When the reaction Ni(CH2CHCH2)(Cp)* + O* → Ni(cyclo[CCHCHCHCH])(CH2CHCH2)* + OH* on Ni(111) is calculated with rev-vdW-DF2 (remark: this method missed its lab check; a lower minimum lies just before the saddle), the transition-state energy relative to the separately adsorbed reactants is 1.06 eV. We ran optB88-vdW//rev-vdW-DF2 on the surface reaction between MoO2Br2* and AlH2* giving AlH2Br* and MoO2Br* on molybdenum (110) (remark: the same calculation in rev-vdW-DF2 missed its lab check; only an estimate, as no saddle converged) and found that its transition-state energy relative to the separately adsorbed reactants is 0.76 eV. We ran RPBE//rev-vdW-DF2 on the surface reaction CH2C(O)O(ads) + O(ads) → CHC(O)O(ads) + OH(ads) on Ru(10-15) and found that its transition-state energy relative to the separately adsorbed reactants is 1.94 eV. We ran RPBE//rev-vdW-DF2 on the reaction MoCl5* + SiI3* → MoCl4* + SiClI3* on the Si-terminated tetragonal MoSi2(112) surface (remark: close to its periodic image, so may depend on the cell's size; a much lower path may exist; only an estimate, as no saddle converged; further bonds break past the saddle) and found that its transition-state energy relative to the separately adsorbed reactants is 1.80 eV. We ran optB88-vdW//rev-vdW-DF2 on the surface reaction CH2CH(ads) + O(ads) → CH2C(ads) + OH(ads) on Ir(211) (remark: the same calculation in rev-vdW-DF2 missed its lab check) and found that its transition-state energy relative to the separately adsorbed reactants is 1.71 eV. When the surface reaction CCHCHCCHCHCH2CO(ads) + O(ads) → CCHCHCCHCHCHCO(ads) + OH(ads) on Rh(211) is calculated with RPBE//rev-vdW-DF2, the transition-state energy relative to the separately adsorbed reactants is 1.49 eV. When the step CoH* + H* → Co* + H2* on the Al/Co-terminated CoAl(110) surface is calculated with optB88-vdW//rev-vdW-DF2 (remark: the same calculation in rev-vdW-DF2 missed its lab check; the program warned about an electronic state; probably too high; only an estimate, as no saddle converged), the transition-state energy relative to the separately adsorbed reactants is 0.95 eV. We ran rev-vdW-DF2 on the reaction TiCpCl3* + H* → TiCpCl2* + HCl* on Si-terminated C49-TiSi2(021) (axes a < c < b) (remark: this method missed its lab check; only an estimate, as no saddle converged) and found that its transition-state energy relative to the separately adsorbed reactants is 0.98 eV. We ran rev-vdW-DF2 on the reaction Sc(C2H5)Cp2* + H* → ScCp2* + C2H6* on Al/Sc-terminated Al3Sc(111) (remark: this method missed its lab check) and found that its transition-state energy relative to the separately adsorbed reactants is 0.99 eV. When the reaction MoCp2(NH)* + H* → MoCp(NH)* + CpH* on Mo/N-terminated β-Mo2N(001) is calculated with optB88-vdW//rev-vdW-DF2 (remark: the same calculation in rev-vdW-DF2 missed its lab check; the program warned about an electronic state; a lower path, on which other bonds change too, may exist), the transition-state energy relative to the separately adsorbed reactants is 1.42 eV. We ran optB88-vdW//rev-vdW-DF2 on the TiF2* + H* -> TiF* + HF* step on the Al-terminated Al3Ti(110) slab (remark: the same calculation in rev-vdW-DF2 missed its lab check; the saddle is only one stage's, and another may be higher; DFT didn't follow the whole path) and found that its transition-state energy relative to the separately adsorbed reactants is 2.39 eV. We ran RPBE//rev-vdW-DF2 on the surface reaction CH3C(N)CH2O(ads) + O(ads) → CH3C(N)CHO(ads) + OH(ads) on Cu(111) and found that its transition-state energy relative to the separately adsorbed reactants is 0.72 eV. We ran r2SCAN+rVV10//rev-vdW-DF2 on the reaction ZrI2* + H* → ZrI* + HI* on Si-terminated ZrSi2(021) (axes c < a < b) (remark: the same calculation in rev-vdW-DF2 missed its lab check; probably too high; only an estimate, as no saddle converged) and found that its transition-state energy relative to the separately adsorbed reactants is 2.54 eV. When the reaction Cu(dmap)2* + H* → Cu(dmap)* + Hdmap* on Al-terminated θ-CuAl2(001) (Hdmap: 1-dimethylamino-2-propanol, dmap: 1-dimethylamino-2-propoxide) is calculated with optB88-vdW//rev-vdW-DF2 (remark: the same calculation in rev-vdW-DF2 missed its lab check; an earlier saddle may be higher), the transition-state energy relative to the separately adsorbed reactants is 1.45 eV. We ran optB88-vdW//rev-vdW-DF2 on the surface reaction HCOOH(ads) + Cl(ads) → HCOO(ads) + HCl(ads) on W(110) (remark: the same calculation in rev-vdW-DF2 missed its lab check; a lower path, on which other bonds change too, may exist) and found that its transition-state energy relative to the separately adsorbed reactants is 1.46 eV. When Si* + CoCl2* → SiCl* + CoCl* on Si-terminated CoSi2(111) is calculated with r2SCAN+rVV10//rev-vdW-DF2 (remark: the same calculation in rev-vdW-DF2 missed its lab check), the transition-state energy relative to the separately adsorbed reactants is 0.58 eV. When the MoO(OH)Cl2* + H* -> MoOCl2* + H2O* step on the Si-terminated Mo3Si(110) slab is calculated with optB88-vdW//rev-vdW-DF2 (remark: the same calculation in rev-vdW-DF2 missed its lab check; a lower path, on which other bonds change too, may exist; only an estimate, as no saddle converged), the transition-state energy relative to the separately adsorbed reactants is 1.66 eV. When the Ru(C2H5)F4* + H* -> RuF4* + C2H6* step on the Al-terminated RuAl(100) slab is calculated with optB88-vdW//rev-vdW-DF2 (remark: the same calculation in rev-vdW-DF2 missed its lab check; the saddle is only one stage's, and another may be higher; a much lower path may exist; DFT didn't follow the whole path), the transition-state energy relative to the separately adsorbed reactants is 1.42 eV.